DFT results

Formula; Case; Theory; Remark; Shortest bond from adsorbate Ru to surface Ru [Å]; Maximum Ru-C bond length within the adsorbate [Å]; max. C-C bond length (adsorbate) [Å]
Ru(chd) adsorbed on Ru(10-15) precovered with 13.3 O per nm²; 1.35 nm² cell, chd: 1,3-cyclohexadiene; rev-vdW-DF2; "the layer rearranges into a higher form than its reference, and a lower one may exist; the search may have missed a lower arrangement of the layer"; 2.71; 2.26; 1.54